Computed values

HSE run on defect complex V_O + 2 H near the heterointerface of an amorphous La2O3 film on amorphous HfO2, 0.5 Å into the a-HfO2 from interface 1 (remark: one site in one model; its depth differs with its charge; this method missed its lab check) finished: isotropic hyperfine coupling constant A_iso of the 139La nucleus with the most spin density, charge state +1 = 299.6 MHz